Calculated properties

- 4H-SiC [P63mc], Cl on C's site, 4H polytype, charge +2, spin 1/2, on the hexagonal site of C, about Cs symmetry, nucleus: Cl with 4 Si at 2.26 to 2.50 Å, part of the defect, 2.5 Å from the atom with the most spin: DD-PBE0 on HSE06 geometries (remark: the isotropic part lacks core polarization) Fermi contact term for ³⁵Cl 70.8 MHz, ³⁵Cl dipolar hyperfine constant T (A∥ = a<sub>iso</sub> + 2T) 1.78 MHz